First-principles data

orthorhombic Co₂CrS₆ (Pnnm) by PBE → shear modulus 85 GPa, Young's modulus 205 GPa
orthorhombic Mn₆PtAu₂ (Immm) by r2SCAN → largest atomic moment 3.95 μB, magnetisation 0.00 T, size of the spin polarisation at Fermi level 0.0 %, lead of parallel spins over the best other order -363 meV per magnetic atom
orthorhombic VOF (Pca2₁) by PBE → bulk modulus 147 GPa
monoclinic SnBr₂ (C2/m) by rVV10 → magnetic moment 0.00 μB per atom